compound & symmetry & functional & result & measured \\
\hline
ordered Ga$_{2}$Se$_{0.5}$S$_{2.5}$ & No. 25 & DFT-HSE06 & computed VBM–CBM gap 1.82 eV & - \\
PtBr$_{2}$ & No. 166 & HSE06+D3 & E$_{form}$ -0.26 eV atom⁻¹ & PtBr2 (phase not stated): formation enthalpy -80 kJ/mol (298 K) \\
SrCu$_{2}$O$_{3}$ & No. 65 & r²SCAN linear response & energy width of the spin-wave dispersion from a linear-response (LR) calculation 424 meV; Weiss constant θ from linear-response J$_{ij}$ -304 K; magnon velocity v$_{m}$ calculated by the linear-response method 223.5 km/s; mean-field Néel temperature T_N from linear-response theory 476 K & - \\
Ni9H & P-3m1 & DFT-r2SCAN & density 9.10 g/cm3; formation energy ΔE$_{cp}$ relative to the most competing phases 13 meV/atom; E$_{coh}$ 4.41 eV atom⁻¹; N(E$_{F}$) 1.06 per eV per atom & - \\
AlCrVO$_{7}$ & No. 4 & DFT-r2SCAN & E$_{form}$ -2.36 eV atom⁻¹ & - \\
CuF$_{3}$ & No. 167 & DFT-HSE06 & computed smallest direct band-gap energy E$_{g}$,dir 3.83 eV & - \\
Li$_{5}$BC$_{2}$ & No. 12 & DFT-r2SCAN & net magnetic moment μ 0.00 μ_B/atom & - \\
ScSeI & No. 59 & DD-r²SCANH with spin-orbit coupling & DD-r²SCANH E$_{g}$(min. direct) − E$_{g}$(fundamental) 0.08 eV & - \\
MnCr$_{4}$VS$_{8}$ & No. 10 & DFT-r2SCAN & E$_{form}$ -1.10 eV atom⁻¹ & - \\
LuY2O4F & R-3m & DFT-HSE06 & net magnetic moment μ 0.00 μ_B/atom & - \\
BaSrNbMoO$_{6}$ & No. 216 & DFT-r2SCAN & density 6.31 g/cm3; E$_{coh}$ 6.21 eV atom⁻¹ & - \\
LaCCl & No. 12 & r²SCAN+rVV10 & density 4.47 g/cm3; formation energy ΔE$_{cp}$ relative to the most competing phases 33 meV/atom; E$_{coh}$ 5.96 eV atom⁻¹; N(E$_{F}$) 0.35 per eV per atom & - \\